| Compound | Space group | Method | Remark | Result |
|---|---|---|---|---|
| KErMo2O8 (potassium erbium molybdenum oxide) | #60 | DFT-r2SCAN | - | elastic stiffness C44 17.5 GPa; elastic stiffness C55 22.7 GPa; elastic stiffness C66 11.9 GPa |
| Li12Mg3Si4 (lithium magnesium silicide) | #220 | DFT-r2SCAN | - | perceptual lightness L* 77; CIELAB a* 0.00; yellowness (b*) 4; colour coordinate C* (CIELAB) 4 |
| Sc-Ir-Ga compound ScIrGa | #62 | DFT-r2SCAN | - | Ga quadrupolar coupling constant CQ (absolute value) 25.3 MHz; Ga NQR frequency ν_NQR (highest line) 13.4 MHz |
| GdRaSi4N7 | #186 | DFT-r2SCAN | - | EFG tensor eigenvalue Vzz for Ra -0.46 ×10²¹ V/m²; EFG asymmetry (Ra) 0.00; EFG tensor eigenvalue Vzz for Gd -3.49 ×10²¹ V/m²; EFG asymmetry (Gd) 0.00; Gd quadrupolar coupling constant CQ (absolute value) 107 MHz; Gd NQR frequency ν_NQR (highest line) 53.7 MHz |
| CsRbBr2 (cesium rubidium bromide) | #123 | r2SCAN+SOC | - | valence-band spin-splitting energy 0.00 meV; spin-splitting parameter α of the valence band 0.00 eV Å; CB spin splitting 0.00 meV; conduction-band spin-splitting constant α 0.00 eV Å |
| CsRbCu2F8 (cesium rubidium copper fluoride) | #82 | DFT-r2SCAN | - | 5p orbital population per Cs atom (occupied states) 6.0; centroid of the occupied Cs 5p PDOS (E_VBM = 0) -4.45 eV; 4p orbital population per Rb atom (occupied states) 6.0; centroid of the occupied Rb 4p PDOS (E_VBM = 0) -7.11 eV; 3d orbital population per Cu atom (occupied states) 8.8; centroid of the occupied Cu 3d PDOS (E_VBM = 0) -2.05 eV |
| KCeFeSe3 (potassium cerium iron selenide) | #63 | r2SCAN+rVV10 | - | first-neighbor distance r(Fe–Se) 2.44 angstrom; first-neighbor distance r(Ce–Se) 2.93 angstrom; first-neighbor distance r(K–Se) 3.31 angstrom |
| Ta-Ru compound TaRu3 | #187 | DFT-r2SCAN | - | calculated band gap with SOC 0.00 eV |
| Rb5InBr6 | C2/m | r2SCAN+rVV10 | - | mean Bader atomic volume of rubidium 29.5 Å^3; mean Bader atomic volume of indium 33.8 Å^3; mean Bader atomic volume of bromine 47.3 Å^3 |
| La-Rh-Pd-Ga compound LaRhPd2Ga4 | #166 | DFT-r2SCAN | - | real permittivity ε′ at 633 nm -1.4; Im(ε) at 633 nm 14 |
| RhRb4TeCl12 | #123 | r2SCAN+rVV10 | - | size of the spin moment per rhodium atom with spin-orbit interaction included 0.37 μB; total ms (with SOC) 0.65 μB per formula unit |
| Y-Ni-Rh-Ga compound YNiRhGa2 | #119 | DFT-r2SCAN | - | perceptual lightness L* 79; CIELAB a* 1; yellowness (b*) 8; colour coordinate C* (CIELAB) 8 |
| Ca-Pd compound Ca4Pd3 | #166 | DFT-r2SCAN | metallic, and in good metals electrons carry most of the heat | Pugh's ratio B/G 2.24; P-wave velocity VP 3.98 km/s; shear-wave speed cs 2.10 km/s; mean sound speed 2.35 km/s; Debye characteristic temperature 240 K; lower limit of lattice thermal conductivity 0.54 W/m-K |
| Ba-Rh-Pt-Ga compound Ba2RhPtGa | #129 | DFT-r2SCAN | - | imaginary part of the interband dielectric function at 0.5 eV 21; imaginary part of the interband dielectric function at 0.75 eV 20; imaginary part of the interband dielectric function at 1 eV 22; imaginary part of the interband dielectric function at 1.25 eV 16; imaginary part of the interband dielectric function at 1.5 eV 13; imaginary part of the interband dielectric function at 2 eV 10 |
| Hg2OCl | C2/c | r2SCAN+SOC | - | valence-band spin-splitting energy 0.00 meV; spin-splitting parameter α of the valence band 0.00 eV Å; CB spin splitting 0.00 meV; conduction-band spin-splitting constant α 0.00 eV Å |
| ZrFe3Ge2 (zirconium iron germanide) | #194 | DFT-r2SCAN | - | Ge quadrupolar coupling constant CQ (absolute value) 17.5 MHz; Ge NQR frequency ν_NQR (highest line) 2.92 MHz |